| Compound | Symmetry | Functional | Remark | Result | expt. |
|---|---|---|---|---|---|
| tetragonal Rb$_2$TeI$_6$ | - | r2SCAN and r2SCAN+rVV10 | has imaginary modes | electronic permittivity 5.30; ionic permittivity 4.87; refractive index 2.30; birefringence 0.102; reflectance below the gap 0.156; electronic polarisability 53.9 Å³ per formula unit | - |
| VSbO$_4$ | #52 | HSE06 hybrid DFT | - | electronic permittivity 5.77; refractive index 2.40; birefringence 0.165; reflectance below the gap 0.170; electronic polarisability 11.0 Å³ per formula unit | - |
| Sb$_2$OS$_2$ | #12 | HSE06 hybrid DFT | - | electronic permittivity 7.99; refractive index 2.83; birefringence 0.582; reflectance below the gap 0.228; electronic polarisability 18.3 Å³ per formula unit | refractive index = 2.74 (kermesite, at 589 nm, middle principal value) |
| Cu2MgO4 | I41/a | r2SCAN meta-GGA | - | electronic permittivity 9.08; ionic permittivity 6.46; refractive index 3.01; birefringence 0.705; reflectance below the gap 0.252; electronic polarisability 11.7 Å³ per formula unit | - |
| LiBiO$_2$ | #129 | HSE06 hybrid DFT | - | electronic permittivity 6.36; refractive index 2.52; birefringence 0.747; reflectance below the gap 0.187; electronic polarisability 8.40 Å³ per formula unit | - |
| TlBe$_2$(BO$_3$)F$_2$ | #155 | HSE06 hybrid DFT | - | electronic permittivity 2.59; refractive index 1.61; birefringence 0.055; reflectance below the gap 0.055; electronic polarisability 9.27 Å³ per formula unit | - |
| MgNiPdF6 | P42nm | HSE06 hybrid DFT | - | electronic permittivity 2.46; refractive index 1.57; birefringence 0.043; reflectance below the gap 0.049; electronic polarisability 8.44 Å³ per formula unit | - |
| LaCo$_3$O$_6$ | #12 | HSE06 hybrid DFT | - | electronic permittivity 4.89; refractive index 2.21; birefringence 0.281; reflectance below the gap 0.142; electronic polarisability 15.6 Å³ per formula unit | - |
| Rb2S | Pnma | HSE06 hybrid DFT | - | electronic permittivity 3.27; refractive index 1.81; birefringence 0.011; reflectance below the gap 0.083; electronic polarisability 10.5 Å³ per formula unit | - |
| Sr2CaSe3 | Immm | r2SCAN and r2SCAN+rVV10 | - | electronic permittivity 4.85; ionic permittivity 5.94; refractive index 2.20; birefringence 0.002; reflectance below the gap 0.141; electronic polarisability 23.3 Å³ per formula unit | - |
| Ba$_2$GeP$_2$ | #14 | r2SCAN and r2SCAN+rVV10 | - | electronic permittivity 9.46; ionic permittivity 7.28; refractive index 3.08; birefringence 0.253; reflectance below the gap 0.259; electronic polarisability 25.9 Å³ per formula unit | - |
| AgVF$_6$ | #12 | HSE06 hybrid DFT | - | electronic permittivity 3.09; refractive index 1.76; birefringence 0.103; reflectance below the gap 0.076; electronic polarisability 11.3 Å³ per formula unit | - |
| Cs$_3$ReO$_5$ | #63 | HSE06 hybrid DFT | - | electronic permittivity 3.02; refractive index 1.74; birefringence 0.109; reflectance below the gap 0.073; electronic polarisability 18.8 Å³ per formula unit | - |
| CuSnF$_5$ | #15 | HSE06 hybrid DFT | - | electronic permittivity 2.82; refractive index 1.68; birefringence 0.097; reflectance below the gap 0.064; electronic polarisability 9.32 Å³ per formula unit | - |
| SrZnIrO5 | C2/c | HSE06 hybrid DFT | - | electronic permittivity 6.69; refractive index 2.59; birefringence 0.307; reflectance below the gap 0.196; electronic polarisability 16.3 Å³ per formula unit | - |
| α-KAlH$_4$ | - | HSE06 hybrid DFT | - | electronic permittivity 2.57; refractive index 1.60; birefringence 0.010; reflectance below the gap 0.054; electronic polarisability 7.47 Å³ per formula unit | - |